Compound, Symmetry, Case, Theory, Remark, Result
amorphous indium gallium zinc oxide with an atomic ratio of In:Ga:Zn = 2:1:2, -, "O atom (bonded to 2 In, 1 Ga and 1 Zn; 3.69 Å from the defect) at interstitial H (charge -1; as a hydroxyl; nearest metals Zn at 2.6 Å, In at 2.6 Å, In at 2.9 Å, In at 2.9 Å and In at 3.0 Å)", r2SCAN, "not checked against measurements; a learned potential made the glass; it may ionize in a larger cell; metals trap two of the electrons, and in HSE06 such forms are almost never as stable as charge +1; without the cell's charged background, about 0.2 eV higher per unit of positive charge; with the core hole its sign may differ", "initial-state contribution to the O 1s binding energy shift from the average over O atoms in the defect-free film 0.55 eV; initial-state contribution to the O 1s binding energy shift, referenced to the same atom with no defect present 0.10 eV"
amorphous In-Zn oxide (In:Zn = 5:1), -, "In atom (with a share of the trapped electrons; neighbours O at 2.13, 2.19 and 2.36 Å; nearest metal Zn at 2.66 Å; 3.1 Å from the defect) at interstitial H (charge -1; as a hydroxyl; nearest metals Zn at 2.3 Å, Zn at 2.6 Å, In at 2.7 Å, In at 2.7 Å and In at 3.0 Å)", LAK ΔSCF on r²SCAN geometries, "not checked against measurements; a learned potential made the glass; it may ionize in a larger cell; metals trap two of the electrons, and in HSE06 such forms are almost never as stable as charge +1; includes a lasting rearrangement of the glass; without the cell's charged background, about 0.2 eV higher per unit of positive charge", indium 3d core-level binding energy minus its mean value in the film without defects -0.25 eV
F-43m GaAs containing 6.9×10²⁰ cm⁻³ of Sc_Ga defects (3.12% of Ga sites), -, "without spin-orbit coupling, periodic arrangement of neutral dopant atoms, undoped bulk r2SCAN cell dimensions", LAK on r²SCAN geometries, the same calculation in HSE06 missed its lab check, theoretical doping-induced band gap change between the host-like band edges 0.104 eV
transition state for N diffusion into Al/Rh-terminated RhAl(110), -, "1.3 N/nm², most stable subsurface site at depth ≤ 2.15 Å ↔ most stable site at depth 2.15–4.3 Å", rev-vdW-DF2, -, maximum host-atom displacement 0.48 Å; host-lattice strain energy 1.52 eV
AuAl2, "Fm-3m, No. 225", "Bi incorporated on the Al sublattice, rich limits set by the pure elements or spontaneous vacancies, ignoring other compounds", PBEsol on r²SCAN geometries, not checked against measurements, dissolution energy of Bi from bulk Bi (Au-rich) 1.15 eV; dissolution energy of Bi from bulk Bi (Al-rich) 1.83 eV
wurtzite gallium nitride, -, "S dopant on a N site paired with a Mn dopant on a Ga site (S_N–Mn_Ga), spin magnetic moments of 4 and 5 μB in charge states +1 and 0, respectively, metastable in charge state +1", DD-r²SCAN, -, mass-weighted atomic displacement between the relaxed +1 and 0 charge states 1.55 amu^½ Å; largest shift in atomic position between the relaxed +1 and 0 charge states 0.17 Å
amorphous In-Zn mixed oxide with a molar In-to-Zn ratio of 1:2, -, "O atom (bonded to 1 In and 4 Zn; to 1 In and 3 Zn without the defect; 3.79 Å from the defect) at an O vacancy holding one H (charge +1; as H on metal; the missing O was bonded to 3 In and 2 Zn; nearest metals Zn at 1.9 Å, In at 2.1 Å, In at 2.5 Å, In at 2.7 Å and Zn at 2.7 Å)", HSE06 on r²SCAN geometries, such values missed their lab check; a learned potential made the glass, oxygen-17 quadrupolar coupling C_Q 2.05 MHz
the gas-phase ligand exchange RuOF4 + BCl3 → RuOClF3 + BCl2F, -, -, transition-state theory with Eckart tunneling on ωB97M-V//ωB97X-D3(BJ), "not checked against measurements; part of the path wasn't followed, so the barrier may be higher", base-10 logarithm of the limiting high-pressure rate constant k∞ in cm³ molecule⁻¹ s⁻¹ at 100 °C -17.4; base-10 logarithm of the limiting high-pressure rate constant k∞ in cm³ molecule⁻¹ s⁻¹ at 200 °C -16.8; base-10 logarithm of the limiting high-pressure rate constant k∞ in cm³ molecule⁻¹ s⁻¹ at 300 °C -16.3; base-10 logarithm of the limiting high-pressure rate constant k∞ in cm³ molecule⁻¹ s⁻¹ at 400 °C -16.0
"freestanding (010)-oriented ZrO2 thin film 6 cation layers thick, cut from the ferroelectric orthorhombic Pca2_1 phase", -, "c as the polar axis, uptake of 3 H2O per surface in a 27 Å² cell", HSE06 on r²SCAN+rVV10 geometries, the same calculation in r2SCAN+rVV10 missed its lab check; the bare film is only metastable, "energy of adsorption on the initially bare film, per H2O (negative when energetically favoured) -1.158 eV"
(101) surface of α-cristobalite SiO2 with 4.9 Q³ silanols per nm², -, "reaction Ga-O-H* + Ti(OMe)4 → Ga-O-Ti(OMe)3* + MeOH (next cycle's ligand exchange; following O-H* + GaMe3 → O-GaMe2* + CH4 and then O-GaMe2* + H2O → O-GaMe(OH)* + CH4 and then O-GaMe(OH)* + H2O → O-Ga(OH)2* + CH4; the grafted Ga is bonded to one O and one OH of the surface), periodic cell with a 1.63 nm² cross section", r²SCAN+rVV10, other bonds change too; the reference surface relaxed to a lower form; the starting fragment isn't quite the equation's, zero-point energy correction to the activation barrier from the adsorbed state 0.02 eV
Si-Si bond scission by OH⁻(aq) in Si(OSiH3)(SiH3)2-SiH3 (a molecular model of Si under native oxide), -, "plus 3 explicit H2O, etchant conc. 1 M, proceeding associatively", LC-ωPBE-D3(BJ)/SMD//B3LYP-D4, this method missed its lab check, maximum Gibbs energy rise from the reactants or any minimum to a later transition state at 25 °C 41.8 kJ mol⁻¹; lg(k/s⁻¹) per bond from Eyring theory at 25 °C and c(etchant) = 1 mol/L 5.5
cubic diamond (Fd-3m) with 1.56% substitution of C by Si (dopant density 2.8×10²¹ cm⁻³), -, "without spin-orbit coupling, periodic arrangement of neutral dopant atoms, undoped bulk r2SCAN cell dimensions", r2SCAN, the same calculation in HSE06 missed its lab check; other states lie between the host-like edges, theoretical doping-induced band gap change between the host-like band edges -0.167 eV
amorphous indium gallium zinc oxide with an atomic ratio of In:Ga:Zn = 3:1:1, -, "O atom (bonded to 3 In; 3.30 Å from the defect) at an O vacancy (charge 0; the missing O was bonded to 1 In and 2 Ga; nearest metals In at 1.4 Å, Ga at 1.8 Å, Ga at 2.3 Å, In at 3.5 Å and In at 3.5 Å)", r2SCAN, not checked against measurements; a learned potential made the glass; it may ionize in a larger cell; with the core hole its sign may differ, "initial-state contribution to the O 1s binding energy shift from the average over O atoms in the defect-free film -0.30 eV; initial-state contribution to the O 1s binding energy shift, referenced to the same atom with no defect present -0.10 eV"
SiO2 on Si(111), -, Si atom (bonded to 4 Si at 2.36 to 2.53 Å; 4.2 Å from the defect's centre; 7.1 Å into the Si from the interface) at interstitial H (charge -1; 8.5 Å into the Si from the interface) in a stack, r²SCAN ΔSCF on HSE06 geometries, atoms' shifts narrowly missed their lab check; one small model of the interface; the frozen core made Si's shifts 12% too large in test molecules, Si 2p core-level shift relative to the same atom in the defect-free structure -0.77 eV
intermediate in the oxidative addition reaction CuI + CH4 → CuH(CH3)I in the gas phase, -, "2S+1 = 1, both reactant-side and product-side bonds present", ωB97X-D3(BJ), -, scissile C–H bond distance 1.12 Å; C-H Mayer bond order (bond broken by the reaction) 0.84; r(Cu–C) for the bond made in the reaction 2.23 Å; Cu-C Mayer bond order (bond formed by the reaction) 0.32; r(Cu–H) for the bond made in the reaction 1.90 Å; Cu-H Mayer bond order (bond formed by the reaction) 0.15
Cd-substituted wurtzite ZnS (4.17% cation-site substitution), -, "stress-free, one Zn46Cd2S48 SQS, homogeneous ferroelectric reversal along the path through the layered-hexagonal nonpolar reference", PBEsol, the same calculation in r2SCAN+rVV10 missed its lab check; real films switch at far lower fields, "intrinsic coercive field from the maximum slope of the switching path, forward 38.3 MV/cm; theoretical intrinsic coercivity from the steepest slope of the polarization-reversal path, backward 38.6 MV/cm"
O interstitial in the interfacial region of Al2O3 on Ga-terminated (001) GaAs, -, "1.0 Å into the amorphous Al2O3 from interface 2, the lower cation-terminated (001) face of GaAs against Al2O3, bonded to 1 Al + 2 Ga at charge +2, bonded to 1 Al + 2 Ga at charge -2", HISS, one site in one model; shallow levels aren't counted; includes a wider rearrangement of the stack; the defect moves or rebonds away from this site; its depth differs with its charge, stable charge state at the VBM of GaAs 2 e; equilibrium charge state with EF at the conduction band edge of GaAs -2 e
Mn-on-Al substitutional defect at a CsCl-type NiAl Σ5 (210)[001] symmetric tilt CSL boundary, -, boundary loaded with 2.73 solute atoms per nm², r²SCAN + Landauer transport, this method missed its lab check on pure metals' clean boundaries; what a magnetic solute adds depends strongly on the functional; may not be converged, spin-up areal resistance 1.80 fΩ m²; spin-down specific resistance 1.91 fΩ m²
Si2N2O, Cmc21, "sinoite structure, axes c < b < a, in shear on (001) along [010], other stresses relaxed", r2SCAN, this method missed its lab check, ideal shear strength τ_max (first peak of true stress vs. strain) 24.7 GPa; theoretical strength as a fraction of the shear modulus (τth/μ) 0.169
cubic diamond (carbon), -, "substitutional Ag atom (Ag_C), net spin moment: 1 μB for charge +2, 2 μB for charge +1", r2SCAN, "the spin is unsure; the carrier changes its orbital on the way; such barriers missed their lab check, and real ones can be far lower", "activation barrier for capture of a hole at charge +1, Marcus model 0.00 eV"
HZO, "Pc, No. 7", "W dopant on a Hf site paired with a N dopant on an O site (W_Hf–N_O), polar orthorhombic phase, Hf and Zr in alternate (001) planes, charge -1, spin 1, on the O site with 2 Hf and 2 Zr at a mean 2.19 Å, about C1 symmetry, nucleus: Zr with 7 O at 2.04 to 2.25 Å, 3.44 Å from the atom with the most spin", PBEsol on HSE06 geometries, not checked against measurements, CQ(⁹¹Zr) 18.6 MHz
anatase titanium dioxide, -, "N dopant on an O site (N_O), spin magnetic moments of 1 and 0 μB in charge states +6 and +5, respectively, metastable in charge state +6", r2SCAN, it has rearranged away from the named sites; one charge is never the lowest (negative U); an unsure charge correction; one charge would lose its carrier to a band; the host also self-traps holes; such energies were too low in their lab check, "E_opt (vertical), hole photoionization to the valence band from charge +6 0.91 eV"
amorphous InGaZnO4 (cooled at 3 K/ps), -, "O atom (bonded to 2 In and 1 Zn; to 3 In and 1 Ga without the defect; 3.50 Å from the defect) at an O vacancy holding one H (charge -1; as H on metal; the missing O was bonded to 1 In, 1 Ga and 1 Zn; nearest metals Ga at 1.6 Å, In at 1.9 Å, Zn at 1.9 Å, Ga at 3.2 Å and In at 3.5 Å)", HSE06 on r²SCAN geometries, "such values missed their lab check; a learned potential made the glass; metals trap two of the electrons, and in HSE06 such forms are almost never as stable as charge +1; includes a lasting rearrangement of the glass", oxygen-17 quadrupolar coupling C_Q 3.80 MHz
subsurface N interstitial at the Si-terminated (112) surface of tetragonal WSi2, -, "8 N* per cell, areal density 9.7 nm⁻², weakest-binding one moved to its minimum-energy site 2.15–4.3 Å under the surface, other N* staying adsorbed", rev-vdW-DF2, "the layer reconstructs the surface, and other reconstructions may be lower", maximum host displacement Δr_max due to all N atoms in the cell 1.74 Å; energy cost of the host-lattice distortion caused by all N atoms in the cell together 7.14 eV
"Ge(100)-(2×1), with one H on each dimer atom", -, "etch step (*Ge)2(*GeH)GeCl + HF(g) → (*Ge)2GeClF + *GeH2 (HF breaking the Ge-Ge dimer bond), 1.28 nm² cell", transition-state theory on HSE06-D3(BJ)//r²SCAN+rVV10, r2SCAN+rVV10 missed its lab check on barriers, "base-10 logarithm of the reaction rate in s⁻¹ per unoccupied site, starting from the gaseous reactant at 1 Torr and 25 °C -17.7; base-10 logarithm of the reaction rate in s⁻¹ per unoccupied site, starting from the gaseous reactant at 1 Torr and 250 °C -8.7; base-10 logarithm of the reaction rate in s⁻¹ per unoccupied site, starting from the gaseous reactant at 1 Torr and 600 °C -3.8; log₁₀ of the surface reaction rate constant k (s⁻¹) from the adsorbed state at 25 °C -13.1; log₁₀ of the surface reaction rate constant k (s⁻¹) from the adsorbed state at 250 °C -2.1; log₁₀ of the surface reaction rate constant k (s⁻¹) from the adsorbed state at 600 °C 3.7"
amorphous indium gallium zinc oxide with an atomic ratio of In:Ga:Zn = 1:4:1, -, "O atom (neighbours Ga at 1.91 Å (which has 5 O), Ga at 1.97 Å (6 O), Ga at 2.02 Å (5 O), Zn at 2.17 Å (5 O)), quenched sample no. 7, free of defects, convolved with a 1 eV broadening function, energies calibrated on the observed peak of ZnO", r²SCAN with half a core hole, not checked against measurements; a learned potential made the glass, O K-edge σ_abs at peak 1 of 2 0.85 Mb; O K-edge XAS peak cross-section (peak 2 of 2) 1.61 Mb
interface model of orthorhombic Hf0.5Zr0.5O2(100) on a-SiO2, -, "O atom (bonded to 1 Si at 1.64 Å, 1 Hf at 2.16 Å and 1 Zr at 2.20 Å; 3.1 Å from the defect's centre; 0.1 Å into the orthorhombic Hf0.5Zr0.5O2 from the interface) at an O vacancy with added 2 H (charge +2; at the interface) in a stack", HSE06 ΔSCF, atoms' shifts narrowly missed their lab check; one small model of the interface; the alloy is an ordered stand-in, O 1s core-level binding-energy shift relative to the mean line inside the defect-free orthorhombic Hf0.5Zr0.5O2 1.20 eV
4H-silicon carbide, "P63mc, No. 186", "C vacancy paired with a S dopant on a C site (V_C–S_C), at the h site of C and the k site of C, spin moment 1 μB in charge state +3 and 0 μB in charge state +2", HSE06, the pair isn't bound at some charges; such energies were too low in their lab check, "photon energy of vertical emission on electron capture at charge +3, if radiative 1.99 eV; vertical photoionization energy for electron emission from charge state +2 3.13 eV; E_opt (vertical), hole photoionization to the valence band from charge +3 1.15 eV"
the gas-phase ligand exchange Nb((CH3)3CN)(N(CH3)2)3 + Zn(C2H5)2 → Nb((CH3)3CN)(N(CH3)2)2(C2H5) + Zn(N(CH3)2)(C2H5), -, -, ωB97M-V//ωB97X-D3(BJ), not checked against measurements, H(products) − H(reactants) at 298 K 60.7 kJ mol⁻¹; reaction free energy ΔG at 100 °C and 1 bar 50.2 kJ mol⁻¹; reaction free energy ΔG at 200 °C and 1 bar 47.8 kJ mol⁻¹; reaction free energy ΔG at 300 °C and 1 bar 45.4 kJ mol⁻¹; reaction free energy ΔG at 400 °C and 1 bar 43.0 kJ mol⁻¹
P(CH3)3 adsorbed on the Al/Cu-terminated (101) surface of θ-CuAl2, -, -, rev-vdW-DF2, this method missed its lab check on binding energies, "G_ads (harmonic), 10 Pa, 200 °C 0.03 eV; G_ads (harmonic), 10 Pa, 300 °C 0.28 eV; G_ads (harmonic), 10 Pa, 400 °C 0.52 eV"
the reaction CH3NH2* → CH3NH* + H* on Si/Ti-terminated Ti5Si3(0001), -, -, r²SCAN+rVV10//rev-vdW-DF2, "the same calculation in rev-vdW-DF2 missed its lab check; run without spin, with rev-vdW-DF2's change with spin added; the program warned about an electronic state", reaction barrier measured from the adsorbed reactant 0.73 eV; transition-state energy referenced to the vapour-phase reactant -0.80 eV
Mg-substituted polar orthorhombic Hf0.75Zr0.25O2 with Mg on 3.12% of cation sites and 1.56% of the O sites vacant to compensate it, -, "stress-free, one Hf23Zr8MgO63 SQS, homogeneous ferroelectric reversal, oxygen shifting across the cation planes via the Pbcm phase", r²SCAN+rVV10, this method missed its lab check; real films switch at far lower fields, "intrinsic coercive field from the maximum slope of the switching path, forward 16.3 MV/cm; theoretical intrinsic coercivity from the steepest slope of the polarization-reversal path, backward 16.5 MV/cm"